Computed values

formula, symmetry, system, functional, workfunction [eV]
C1 N2 Pt2 Ti4, "P-3m1, No. 164", (0001) facet, r2SCAN meta-GGA, 4.34
Ca2 Hg1 Pd9, "P4/mmm, No. 123", (113) facet, r2SCAN meta-GGA, 4.05